Simulation summary

At the ωB97X-D3(BJ) level, the transition structure of the gas-phase HfI4 + Si(OH)(CH3)(OSiH3)2 → Hf(OSi(CH3)(OSiH3)2)I3 + HI reaction (singlet path; second reactant: a molecular model of a silanol beside a methyl; surface modeled: a low-k organosilicate) (remark: another of the model's groups binds in the highest saddle, which may lie too low) shows an imag. freq. (abs. value) of 661 cm^-1, an additional inter-reactant Hf–Si bond distance of 3.49 Å, a Hf–Si Mayer BO (additional inter-reactant bond) of 0.14, an additional inter-reactant Hf–H bond distance of 2.26 Å, a Hf–H Mayer BO (additional inter-reactant bond) of 0.20 and a q_Hirshfeld (first reactant fragment) of 0.06 e. At the ωB97X-D3(BJ) level, the transition state for the gas-phase ligand-exchange reaction HfCl4 + SiH(CH3)3 → HfHCl3 + SiCl(CH3)3 (reaction path with spin multiplicity 1) shows an imag. freq. (abs. value) of 116 cm^-1, an additional inter-reactant Hf–Si bond distance of 3.14 Å, a Hf–Si Mayer BO (additional inter-reactant bond) of 0.20 and a q_Hirshfeld (first reactant fragment) of -0.09 e. According to ωB97X-D3(BJ), the transition state for the gas-phase ligand-exchange reaction AlCl3 + SiH(CH3)3 → AlHCl2 + SiCl(CH3)3 (reaction path with spin multiplicity 1) has an imag. freq. (abs. value) of 186 cm^-1, an additional inter-reactant Al–Si bond distance of 2.96 Å, an Al–Si Mayer BO (additional inter-reactant bond) of 0.17 and a q_Hirshfeld (first reactant fragment) of -0.16 e. At the ωB97X-D3(BJ) level, the transition state of the gas-phase ligand exchange RuF5 + AlH3 → RuHF4 + AlH2F (quartet path) shows an imag. freq. (abs. value) of 47 cm^-1, a q_Hirshfeld (first reactant fragment) of 0.25 e and a sum of atomic spin populations over the first reactant of 2.98. According to ωB97X-D3(BJ), the activated complex in the gas-phase addition reaction between MoO2Cl2 and BCl3 that gives MoO(BCl2O)Cl3 (reaction path with spin multiplicity 1) has an imag. freq. (abs. value) of 53 cm^-1 and a q_Hirshfeld (first reactant fragment) of 0.21 e. At the ωB97X-D3(BJ) level, the transition structure for the gas-phase conversion of C6H5NH2 and SiH(NH2)3 into H2 and Si(NH2)3(NHC6H5) (singlet path; second reactant: a molecular model of a hydride on nitride; surface modeled: silicon nitride) shows an imag. freq. (abs. value) of 1339 cm^-1, an additional inter-reactant H–Si bond distance of 1.95 Å, a H–Si Mayer BO (additional inter-reactant bond) of 0.20 and a q_Hirshfeld (first reactant fragment) of 0.11 e. At the ωB97X-D3(BJ) level, the transition state of the gas-phase oxidative addition WCp2 + HCl → WHCp2Cl (triplet path) shows an imag. freq. (abs. value) of 606 cm^-1, a q_Hirshfeld (first reactant fragment) of 0.40 e and a sum of atomic spin populations over the first reactant of 1.87. At the ωB97X-V level, the transition state for the gas-phase ligand-exchange reaction MoCl4 + SiH2Cl2 → MoHCl3 + SiHCl3 (on the triplet potential energy surface) shows an imag. freq. (abs. value) of 132 cm^-1, an additional inter-reactant Mo–Cl bond distance of 2.75 Å, a Mo–Cl Mayer BO (additional inter-reactant bond) of 0.31, an additional inter-reactant Mo–Si bond distance of 2.82 Å, a Mo–Si Mayer BO (additional inter-reactant bond) of 0.27 and a q_Hirshfeld (first reactant fragment) of -0.09 e.